Calculated properties

crystal & space group & case & method & lattice constant a [Å] & lattice constant b [Å] & lattice constant c [Å] & density [g/cm³] & mean distance to the nearest neighbour [Å] & shortest distance from C to its first shell of neighbours [Å] \\
\hline
monoclinic C3 In2 N6 & C2/m & -1.5% uniaxial deformation along [100] & HSE06 & 13.29 & 3.704 & 5.206 & 4.535 & 1.382 & 1.177 \\